According to r2SCAN meta-GGA, AuAgK2F6 (I4/mmm) has an E_hull of 67 meV atom⁻¹, a cohesive energy per atom of 3.27 eV/atom, a density of 4.71 g/cm3 and a ΔE_f with SOC of -1.946 eV/atom.